First-principles data

BLYP predicts that a (112̄0)-oriented surface of AuNb₂C in R3m (slab thickness = 9.4 Å) (remark: doubtful: it includes the strain energy of another functional's geometry) has a specific surface energy of 1.93 J/m2.
HSE gives Cu2SiSeTe2 in Cmc21 a theoretical E_g of 1.02 eV.
HSE predicts that Cd substituting for Hf in AlB2-type HfB2 in P6/mmm (1 in 8) has a D(E) averaged from about 0.4 eV below to about 0.4 eV above E_F of 0.107 states/eV per atom.
HSE gives Mg substituting for Ta (6-fold site) in Ta4AlC3 in P63/mmc (4.17% Mg) a D(E) averaged from about 0.4 eV below to about 0.4 eV above E_F of 0.203 states/eV per atom.
DFT-LDA predicts that a (001)-oriented surface of Sc₂YTe₄ in C2/m (slab thickness = 6.4 Å) has a work function of 5.06 eV.
HSE gives a substitutional antimony impurity at the bismuth site in BiLi₂RbCl₆ in R3̄ (1/4 substitution) a substitution energy of 0.69 eV.
r²SCAN gives the (11-20) surface of LiBC in P63/mmc (8.2 Å film) an average distance from each atom to its closest neighbor of 1.744 Å, a separation of the film's two opposite outermost atomic planes of 7.598 Å and a minimum atomic pair distance r_min of 1.398 Å.
HSE predicts that a (001)-oriented surface of SnPt₈ in I4/mmm (slab thickness = 7.9 Å) (remark: doubtful: it includes the strain energy of another functional's geometry) has a specific surface energy of 1.79 J/m2.